| crystal | system | method | remark | E_VBM − E_vac for the upper half of the slab [eV] | LUMO level of the upper half of the slab relative to vacuum [eV] |
|---|---|---|---|---|---|
| a rearranged form of bare β-Ga2O3(010), after adsorbing 10.2 HCl per nm² | 1.37 nm² cell | r2SCAN+rVV10 | a rebuilt layer, which a real surface needn't reach | -8.44 | -4.33 |
| 4H-SiC(000-1), with one H on each top C atom, after adsorbing 4.1 H per nm² | 0.98 nm² cell | HSE06//r2SCAN+rVV10 | a rebuilt layer, which a real surface needn't reach; on the hexagonally stacked one of this polytype's two terraces; r2SCAN+rVV10 missed its lab check on level shifts | -4.93 | -1.43 |
| initially bare rutile TiO2(110), after replacing 3.5 O per nm² by S | 1.15 nm² cell | HSE06//r2SCAN+rVV10 | sensitive to the slab's thickness | -7.33 | -5.12 |
| β-Si3N4(10-10) with 4.5 NH2 and 4.5 NH per nm², after replacing 3.0 NH2 per nm² by Br | 1.32 nm² cell | HSE06//r2SCAN+rVV10 | - | -6.38 | -1.32 |